- CsLuO2 (P63/mmc, No. 194), temperature: 300: GGA-PBEsol mean lattice thermal conductivity with one isotope of each element at 300 K by the Boltzmann equation in PBEsol 7.17 W/(m K), mean width of the phonons, as a share of their frequency, in PBEsol at 300 K 2.9 %, free path beyond which half of the heat is carried at 300 K by the Boltzmann equation in PBEsol 21.8 nm